First-principles data

## Pb2Se5 [P1], interstitial H
the study of a defect (r²SCAN+rVV10, against HSE06's band edges) results
formation energy of the defect with the Fermi level at mid-gap, under growth conditions that favour it: 0.65 eV

## BiSb$_{7}$Te$_{12}$ [#12], Bi-site Zn
the study of a defect (r²SCAN+rVV10, against HSE06's band edges) results
formation energy of the defect with the Fermi level at mid-gap, under growth conditions that favour it: 0.14 eV

## Y2HfO5 [Cmcm], interstitial Se
the study of a defect (r²SCAN, against HSE06's band edges) results
formation energy of the defect with the Fermi level at mid-gap, under growth conditions that favour it: 1.81 eV
formation energy of the interstitial with the Fermi level at midgap, referenced to the pure element: 1.81 eV

## kesterite Cu$_{2}$BeSnSe$_{4}$, Br interstitial
the study of a defect (r²SCAN, against HSE06's band edges) results
formation energy of the defect with the Fermi level at mid-gap, under growth conditions that favour it: 3.38 eV
formation energy of the interstitial with the Fermi level at midgap, referenced to the pure element: 2.30 eV

## ZrSnO$_{4}$ [#65], Ag interstitial
the study of a defect (r²SCAN, against HSE06's band edges) results
formation energy of the defect with the Fermi level at mid-gap, under growth conditions that favour it: 3.24 eV
formation energy of the interstitial with the Fermi level at midgap, referenced to the pure element: 3.24 eV

## Ba$_{4}$In$_{2}$Te$_{2}$Se$_{5}$ [#127], In-site Ni
the study of a defect (r²SCAN+rVV10, against HSE06's band edges) results
formation energy of the defect with the Fermi level at mid-gap, under growth conditions that favour it: 0.65 eV

## PbSnTe2 [P4/mmm], interstitial O
the study of a defect (r²SCAN+rVV10, against HSE06's band edges) results
formation energy of the defect with the Fermi level at mid-gap, under growth conditions that favour it: 0.59 eV
formation energy of the interstitial with the Fermi level at midgap, referenced to the pure element: -2.09 eV

## monoclinic CaGa$_{2}$O$_{4}$, Ga-site Ni
the study of a defect (r²SCAN, against HSE06's band edges) results
formation energy of the defect with the Fermi level at mid-gap, under growth conditions that favour it: 1.25 eV

## Ba$_{7}$SrTi$_{8}$O$_{24}$ [#107], Ti-site Mn
the study of a defect (r²SCAN, against HSE06's band edges) results
formation energy of the defect with the Fermi level at mid-gap, under growth conditions that favour it: 0.42 eV

## Bi2SiO5 [Cmc21], Sn on Bi's site
the study of a defect (r²SCAN, against HSE06's band edges) results
formation energy of the defect with the Fermi level at mid-gap, under growth conditions that favour it: 1.85 eV

## Ag2InGaTe2Se2 [C2], interstitial Ga
the study of a defect (r²SCAN+rVV10, against HSE06's band edges) results
formation energy of the defect with the Fermi level at mid-gap, under growth conditions that favour it: 1.80 eV
formation energy of the interstitial with the Fermi level at midgap, referenced to the pure element: 1.03 eV

## La$_{2}$NHCl$_{2}$ [#72], H-site O
the study of a defect (r²SCAN, against HSE06's band edges) results
formation energy of the defect with the Fermi level at mid-gap, under growth conditions that favour it: 0.22 eV